With r2SCAN+rVV10, we obtain for Au2Se (P4/nmm) a mean on site force constant (Au) of 104 N/m and a mean on site force constant (Se) of 127 N/m. With r²SCAN, we obtain for NaSi2N3 (Cmc21) a mean on site force constant (Na) of 71 N/m, a mean on site force constant (Si) of 572 N/m and a mean on site force constant (N) of 414 N/m. With r²SCAN, we obtain for PbZrS3 (Pnma) a mean on site force constant (Pb) of 68 N/m, a mean on site force constant (Zr) of 154 N/m and a mean on site force constant (S) of 109 N/m. Calculations on Co(VO)2(PO4)2·4H2O (P-1) with r2SCAN+U yield a mean on site force constant (Co) of 197 N/m, a mean on site force constant (V) of 575 N/m, a mean on site force constant (H) of 266 N/m, a mean on site force constant (P) of 987 N/m and a mean on site force constant (O) of 408 N/m. With r2SCAN+rVV10, we obtain for K2TlBr3 (Immm) a mean on site force constant (K) of 32 N/m, a mean on site force constant (Tl) of 27 N/m and a mean on site force constant (Br) of 30 N/m. With r2SCAN+rVV10, we obtain for Se2S (P21) a mean on site force constant (Se) of 117 N/m and a mean on site force constant (S) of 124 N/m. With r²SCAN, we obtain for Al3O3N (Pnma) a mean on site force constant (Al) of 343 N/m, a mean on site force constant (O) of 269 N/m and a mean on site force constant (N) of 409 N/m. With r²SCAN, we obtain for Cr4SiSe8 (F-43m) a mean on site force constant (Cr) of 165 N/m, a mean on site force constant (Si) of 182 N/m and a mean on site force constant (Se) of 127 N/m. With r2SCAN+U, we obtain for Na4FeO3 (Cc) a mean on site force constant (Na) of 65 N/m, a mean on site force constant (Fe) of 239 N/m and a mean on site force constant (O) of 143 N/m. Calculations on SrZnSn (P63/mmc) with r²SCAN yield a mean on site force constant (Sr) of 50 N/m, a mean on site force constant (Zn) of 74 N/m and a mean on site force constant (Sn) of 99 N/m. Calculations on ZnSiTeO6 (P-31c) with r²SCAN yield a mean on site force constant (Zn) of 92 N/m, a mean on site force constant (Si) of 472 N/m, a mean on site force constant (Te) of 822 N/m and a mean on site force constant (O) of 291 N/m. Calculations on SrN2 (I4/mmm) with r²SCAN yield a mean on site force constant (Sr) of 99 N/m and a mean on site force constant (N) of 327 N/m. Calculations on In2GeSe (I-42d) with r2SCAN+rVV10 yield a mean on site force constant (In) of 114 N/m, a mean on site force constant (Ge) of 159 N/m and a mean on site force constant (Se) of 93 N/m. Calculations on Fe2O(PO4) (C2/c) with r2SCAN+U yield a mean on site force constant (Fe) of 183 N/m, a mean on site force constant (P) of 997 N/m and a mean on site force constant (O) of 309 N/m. Calculations on Ba3Mn2HfO9 (P63/mmc) with r2SCAN+U yield a mean on site force constant (Ba) of 110 N/m, a mean on site force constant (Mn) of 436 N/m, a mean on site force constant (Hf) of 354 N/m and a mean on site force constant (O) of 183 N/m. Calculations on half-Heusler HfCoAs with r²SCAN yield a mean on site force constant (Hf) of 235 N/m, a mean on site force constant (Co) of 196 N/m and a mean on site force constant (As) of 180 N/m.